crystal & theory & difference between the minimum direct gap and the fundamental gap in PBE-1/2 [eV] \\
\hline
yttrium orthoaluminate perovskite & PBE-1/2 & 0.00 \\